DFT results

| Compound | Space group | Case | Functional | Remark | Result |
|---|---|---|---|---|---|
| aqueous [Hg(C2H3O2)(H2O)3]⁺ | - | roughly trigonal bipyramidal, singlet, ligand bound by 2 carboxyl O; ligand, in any protonation state: acetate | ωB97M-V/SMD//B3LYP-D4 with no outer waters | - | Hg charge in Knizia's intrinsic atomic orbital scheme 1.47 e; intrinsic atomic orbital charge on the acetate ligand -0.71 e; average intrinsic atomic orbital (IAO) charge per coordinated water molecule 0.08 e; highest IAO charge on any H atom 0.441 e |
| P21/c HfO₂ with 9.38% of the cations replaced by Mg, charge-balanced by O vacancies at 4.69% site concentration | - | stress-free, one quasi-random Hf29Mg3O61 cell | r²SCAN+rVV10 | not checked against measurements | Hill-averaged bulk modulus 201 GPa; shear modulus (Voigt–Reuss–Hill average) 93 GPa |
| an isolated pair of neutral Br and Tl atoms | - | lowest electronic state found, the interaction energy over the bare nuclei's repulsion | scalar-relativistic r²SCAN | not checked against measurements | screening function at r = 0.35 Å 0.0832; screening function at r = 0.4 Å 0.0657; screening function at r = 0.45 Å 0.0521; screening function at r = 0.5 Å 0.0412; screening function at r = 0.6 Å 0.0266; screening function at r = 0.7 Å 0.0181 |
| orthorhombic Si₂N₂O | Cmc2₁, no. 36 | Ti-for-Si substitution, charge -2, spin 1, about C1 symmetry | HSE06 | this charge is never the stable one; the ground state is unsure | total nitrogen spin population 0.20 electrons; total oxygen spin population 0.05 electrons; total silicon spin population 0.11 electrons; total titanium spin population 1.64 electrons |
| a-Si₃N₄ with 4.3 NH₂/nm² and 4.3 NH/nm² | - | reaction [C2H3O2]* + Ru(cymene)(chd) → [C2H3O2]Ru(cymene)* + chd (Ru(cymene)(chd) = (1,3-cyclohexadiene)(p-cymene)ruthenium) at a full inhibitor layer of acetic acid (bound by AcOH + NH2* → C2H3O2* + NH3; 4.3 per nm²), less one molecule per cell,, 1.16 nm² cell | optB88-vdW//r²SCAN+rVV10 | not checked against measurements; its edge-sharing tetrahedra may be unusually reactive; one patch of a glass that a learned potential made; the slab has a lower form | reaction energy including product desorption, relative to the separated reactants 1.08 eV |
| am-InGaZnO₄ | - | O atom (neighbours Ga at 1.88 Å (which has 5 O), Zn at 2.08 Å (4 O), In at 2.12 Å (5 O), Zn at 2.44 Å (5 O)), defect-free, quenched sample 7, 1 eV broadening, energy scale calibrated to ZnO's measured peak | r²SCAN with a full core hole | such values missed their lab check; a learned potential made the glass | leading-edge position of the O K-edge XAS at σ_abs = 0.25 Mb 531.79 eV; absorption-weighted mean photon energy ⟨E⟩ at the O K edge from 528 to 548 eV 538.38 eV; O K-edge XAS peak position (1st of 2 peaks) 534.2 eV; energy of the 2nd of 2 peaks in the O K-edge XANES 538.0 eV |
| Ru at the Σ5 (310)[001] symmetric tilt grain boundary in fcc Rh | - | 1.09 solute atoms per nm² | PBEsol | the same calculation in r2SCAN missed its lab check | lowest segregation energy E_seg,min with respect to the most stable solute site in bulk Rh (negative if bound) -0.09 eV |
| reaction Ir(cod)(Cp)* + O* → Ir(cyclo[CCHCHCHCH])(cod)* + OH* on Ir(211) | - | cod: 1,5-cyclooctadiene | rev-vdW-DF2 | - | TS C···H distance (bond cleavage) 1.43 angstrom; length of the forming H-O bond in the transition state 1.37 angstrom; magnitude of the imaginary vibrational wavenumber at the saddle point, slab kept rigid 1559 1/cm; Bader charge on the adsorbate in the transition state (net) -0.58 e; E_ZPE(TS) − E_ZPE(IS) -0.21 eV |